Simulation summary

CaAuAl [P4/nmm]
functional: r2SCAN
E_form: -0.71 eV/atom